TaFe2B4 (Immm) | PET-OMat-S (machine-learned potential) | lowest q = 0 optical phonon frequency ν_opt (minus sign if imaginary) 174.7 cm^-1
AlBN2 (P3m1), ε_biax = -2% in the (0001) plane | DFT-PBEsol | lowest q = 0 optical phonon frequency ν_opt (minus sign if imaginary) 146.8 cm^-1
LaIrSi3 (I4mm), ε_biax = -1% in the (001) plane | PET-OMat-S (machine-learned potential) | lowest q = 0 optical phonon frequency ν_opt (minus sign if imaginary) 114.5 cm^-1
CuPt-ordered GaAlAs2, under uniaxial strain of -4.5% in the [0001] direction | MACE-MPA-0 (machine-learned potential) | lowest q = 0 optical phonon frequency ν_opt (minus sign if imaginary) 68.87 cm^-1
CoRu (Cmcm) | DFT-PBEsol | lowest q = 0 optical phonon frequency ν_opt (minus sign if imaginary) 145.4 cm^-1
Ga2Al2P3As (Pm), +3.6% biaxial strain in the (100) plane | DFT-PBEsol | lowest q = 0 optical phonon frequency ν_opt (minus sign if imaginary) 77.01 cm^-1
rock-salt lithium chloride, ε_biax = +1.6% in the (110) plane | DFT-PBEsol | lowest q = 0 optical phonon frequency ν_opt (minus sign if imaginary) 173.2 cm^-1 | average ε∞ 3.050 | long-wavelength index of refraction (isotropic average) 1.746; vs lab value: unstrained LiCl (NaCl structure, Fm-3m): electronic permittivity = 2.75 (290 K); unstrained LiCl (rocksalt, Fm-3m): refractive index = 1.66 (single crystal)
LiAuCl2 (R-3m) | DFT-PBE | lowest q = 0 optical phonon frequency ν_opt (minus sign if imaginary) -90.88 cm^-1 | average ε∞ 4.587 | long-wavelength index of refraction (isotropic average) 2.142